DFT results

Formula, Symmetry, Case, Theory, Remark, Electron effective mass m* [m_e]
SSeW, P-6m2, -, PBE+D3(BJ), doubtful, 0.44
GeMgO2, P4mm, -, LDA, -, 0.56
CCdSSi, P3m1, uniaxially strained by -1.5% along [0001], PW91, -, 0.32
W3MoS2Se6, Pm, +1.5% uniaxial strain along [010], optB88-vdW, doubtful, 0.60
monoclinic sodium hydroxide, -, biaxially strained by +0.75% in the (010) plane, PW91, -, 0.48
FeAsS, P21/c, -3% biaxial strain in the (100) plane, LDA, -, 2.19
AlGa2N3, C2/c, -, LDA, doubtful, 0.28
AsBiRb6, P4/mmm, at 1.5 GPa, r2SCAN+D4+SOC, -, 0.13
Mg3S2Se2Zn, I4/mmm, uniaxially strained by +0.75% along [100], r²SCAN, -, 0.27
ferroelectric lithium tantalate, R3c, -, PBE, doubtful, 1.01
cubic cesium calcium bromide, -, -, PBEsol, -, 0.33
Ge4SSnTe4, R3m, -, r²SCAN, -, 0.23
Ga4I7, R-3m, at the lattice parameters of Ga4Br7, PBEsol, -, 0.18
GeHf3O8, P2/m, at 3 GPa, LAK, -, 0.58
monoclinic hafnium oxide, P2_1/c, -, PBE, -, 1.47
AlInS3, R32, -, LDA, -, 0.13
BeZnSeTe, P3m1, -1.5% biaxial strain in the (0001) plane, PBEsol, -, 0.52
Al3InN4, P3m1, at 8 GPa, LDA, -, 0.30
MgO2Zn, Pm, biaxially strained by +2% in the (010) plane, GLLB-SC, -, 0.36
C5GeSi4, I-4m2, biaxially strained by +1.6% in the (001) plane, PBE, -, 0.34
Sr3HfTi2O9, P-3m1, -, optB86b-vdW, -, 0.60
cadmium chloride (CdCl2), R-3m, -, PBE+D3(BJ), -, 0.38
rubidium hexafluoroarsenate (RbAsF6), R-3, -, PBE+D3, doubtful: this method may have relaxed the cell to another structure than the given one, 1.09
calcium cyanamide (CaCN2), R-3m, "+3% shear, axes [0001] and [1-100]", PBE, -, 0.62